Calculated properties

Compound & Space group & System & observed & Theory & Remark & Static dielectric constant \\
\hline
LiTaIrAl & F-43m & +4.5% biaxial strain in the (001) plane, other dimensions held & - & r2SCAN+D3(BJ) & - & 36.0 \\
ZnTa2O6 & P42/mnm & -1.5% uniaxial strain along [001] & unstrained ZnTa2O6 (Pbcn): static permittivity = 37.6 (ceramic, microwave frequency) & GGA-PBEsol & - & 38.3 \\
CdHfF6 & Fm-3m & - & - & r2SCAN+D3(BJ) & - & 5.6 \\
Na2H2ClF3 & Pm & - & - & r²SCAN & - & 4.9 \\
LiYSSe & R3m & - & - & r2SCAN+D3(BJ) & - & 17.0 \\
Ag2CaPbCl6 & R3 & - & - & r²SCAN & - & 10.6 \\
KScO2 & P63/mmc & constrained to the KLuO2 lattice & - & GGA-PBEsol & - & 36.7 \\
GaAl3PAs3 & Cm & - & - & r2SCAN+D3(BJ) & - & 10.6 \\
In3GaS4Te2 & Cm & - & - & GGA-PBEsol & - & 9.4 \\
Li2Mg2TlGaO6 & C2 & - & - & GGA-PBEsol & - & 20.9 \\
InAl6Sb7 & R3m & - & - & GGA-PBEsol & doubtful & 14.0 \\
Ca2AsF & Pmmn & - & - & r²SCAN & - & 13.2 \\
YGaAl2N4 & Pmm2 & on the lattice of ScGaAl2N4 & - & r²SCAN & - & 9.8 \\
CuTaO3 & C2/m & - & - & r2SCAN+D3(BJ)-ATM & - & 13.0 \\
KRhSe2 & P-3m1 & - & - & r2SCAN+D3(BJ)-ATM & - & 11.7 \\
RbHS & Cmcm & at 3 GPa, started as Cmcm & - & r2SCAN+D3(BJ) & - & 6.0 \\